{"formula": "ordered PbHf0.5Ti0.5O3", "sg": "P4mm, #99", "xc": "rSCAN", "remark": "doubtful", "effective mass of electrons [mₑ]": 1.05}
{"formula": "niobium tungsten molybdenum silicide NbW2MoSi8", "sg": "Cmmm, #65", "case": "(100) plane strained biaxially by +3%", "xc": "r²SCAN", "volume [Å³/atom]": 14.4}
{"formula": "ordered LiCl0.8Br0.2", "sg": "Immm, #71", "case": "pressure: 7.5 GPa", "xc": "PBEsol", "lattice parameter a [Å]": 3.446, "lattice parameter b [Å]": 4.879, "cell parameter along the c axis [Å]": 17.22, "ρ [g/cm^3]": 2.941, "mean nearest-neighbour (NN) spacing [Å]": 2.400, "shortest bond length from Br to its first coordination sphere [Å]": 2.440}
{"formula": "CuFeCoAu", "sg": "Pmm2", "case": "+1.6% biaxial strain in the (001) plane", "xc": "PBE", "magnetization M [Bohr magnetons per atom]": 1.16}
{"formula": "hafnium titanium nitride Hf2Ti5N7", "sg": "Immm, #71", "xc": "GFN1-xTB (tight binding)", "lowest zone-center optical phonon frequency (negative if imaginary) [cm^-1]": 90.16}
{"formula": "ScSb3Te6", "sg": "R3m, #160", "xc": "PBE+D3(BJ)", "remark": "doubtful: the gap is so narrow that the bands may be inverted", "directionally averaged hole effective mass (harmonic mean) [mₑ]": 0.120}
{"formula": "Ti4Nb2C3N3", "sg": "Pm, #6", "case": "(001)-plane biaxial strain: +1.6%, cell clamped out of plane", "xc": "r²SCAN", "electronic density of states near the Fermi level (within about 0.4 eV) [states/eV per atom]": 0.328, "strain energy Es [meV/atom]": 10.36, "average of the two in-plane principal stresses (tension taken as positive) [GPa]": 10.08}
{"formula": "scandium yttrium nitride Sc5YN6", "sg": "C2/m, #12", "case": "[100] axis strained by +3%, remaining dimensions unchanged", "xc": "PBEsol", "mean nearest-neighbour (NN) spacing [Å]": 2.241, "shortest bond length from Y to its first coordination sphere [Å]": 2.330, "longest Y bond length in the first coordination shell [Å]": 2.398}
{"formula": "ordered Ga0.75Al0.25N", "sg": "Pm, #6", "case": "(001) plane strained biaxially by -0.75%", "xc": "PBE+D3(BJ)", "directionally averaged hole effective mass (harmonic mean) [mₑ]": 0.526}
{"formula": "ordered In0.5Ga0.5AlS3", "sg": "R3, #146", "xc": "PBE", "E_f [eV per atom]": -0.74}
{"formula": "TaSi5C5Sn", "sg": "P3", "xc": "PET-OMat-S (machine-learned potential)", "volume [Å³/atom]": 12.4}
{"formula": "hafnium zirconium molybdenum nitride Hf2ZrMoN4", "sg": "Pmm2, #25", "xc": "PBE", "ρ [g/cm^3]": 10.84, "mean nearest-neighbour (NN) spacing [Å]": 2.207, "lattice parameter a [Å]": 3.194, "lattice parameter b [Å]": 4.508, "cell parameter along the c axis [Å]": 6.384, "average Mo-site bond length (6 nearest neighbors) [Å]": 2.289}
{"formula": "Zn3Sb2", "sg": "Pn-3m", "xc": "WC", "remark": "doubtful", "electronic density of states near the Fermi level (within about 0.2 eV) [states/eV per atom]": 0.306}
{"formula": "ordered In0.75Al0.25N", "sg": "P3m1, #156", "xc": "HSEsol", "calculated minimum direct band gap [eV]": 1.231}
{"formula": "hafnium molybdenum nitride HfMo3N4", "sg": "P-3m1, #164", "case": "[1-100], [0001] shear strain component = +2.25%", "xc": "PET-MAD-S 1.6 (machine-learned potential)", "strain energy Es [meV/atom]": 3.858, "shear stress [GPa]": 5.248}
{"formula": "thiospinel CuV2S4", "xc": "r²SCAN", "magnetization M [Bohr magnetons per atom]": 0.43}